Calculated properties

When ZnPtRhHf in I-4m2 is calculated with OFR2, the average DOS within approximately ±0.2 eV of the Fermi level is 0.281 states/eV per atom and the average electron speed at the Fermi level is 7.444 10⁵ m/s.

When Sn3Si4Ge7 in R3m (R3m ordering, 29% unlike pairs) is calculated with DFT-PBEsol, the average DOS within approximately ±0.4 eV of the Fermi level is 0.100 states/eV per atom.

We ran DFT-HSE06 on NpAl3 in Pm-3m (+1.5% uniaxial strain along [110]) (remark: not the ground state) and found that its V/N is 19.8 Å^3/atom.

When AuRuNiSi3 in Pm is calculated with HISS, the theoretical energy band gap is 0.00 eV.

When InFe2 in P-3m1 (using the Fe2Al cell parameters) is calculated with DFT-r2SCAN, the total magnetic moment per atom is 1.62 μ_B/atom.

We ran DFT-PBEsol on IrO2 in Pa-3 (-3% biaxial strain in the (001) plane) and found that its average DOS within approximately ±0.4 eV of the Fermi level is 0.604 states/eV per atom, its E_strained − E_unstrained is 28.22 meV atom⁻¹ and its direction-averaged in-plane stress σip (positive for tension) is -15.38 GPa.

We ran DFT-r2SCAN on ordered Cs2Rb0.5K0.5Sb in P-62m (using the Cs4RbKBi2 cell parameters) and found that its theoretical energy band gap is 0.45 eV.

When TaTi3C2N2 in R-3m ((10-10) in-plane biaxial strain of +2.25%) is calculated with PET-OMAD-S (machine-learned potential), the E_strained − E_unstrained is 15.29 meV atom⁻¹ and the direction-averaged in-plane stress σip (positive for tension) is 10.79 GPa.

When Al3NiFe2 in P4/mmm (using the Fe2IrAl3 cell parameters) is calculated with DFT-PBEsol, the average DOS within approximately ±0.2 eV of the Fermi level is 0.823 states/eV per atom, the spin polarization near the Fermi level is -57.25 % and the max. atomic spin moment ms is 0.489 μB.

We ran DFT-HSE06 on GaCuTiMg in Pmmm (remark: doubtful: it includes the strain energy of another functional's geometry) and found that its formation energy is -0.20 eV atom⁻¹.

When Magnéli phase V9O17 ((001) biaxial strain, ε∥ = +1.5%, ε⊥ = 0) is calculated with DFT (LDA), the spin polarization near the Fermi level is 71.39 %.

When Ti4O5 in I4/m ((100) in-plane biaxial strain of -2%) is calculated with PBEsol+DMFT, the largest long-lived d-shell local moment in the paramagnetic state is 0.191 μB, the highest instantaneous on-site magnetic moment of the d electrons is 1.431 μB and the mass enhancement m*/m is 1.330.